* a-In–Ga–Zn–O with cation ratio In:Ga:Zn = 1:4:1, Ga atom (bonded to 4 O at 1.82 to 1.94 Å), non-defective cell, melt-quench realization 8: HSE06 on r²SCAN geometries (remark: such values missed their lab check; a learned potential made the glass) NQCC C_Q for Ga-71 22.0 MHz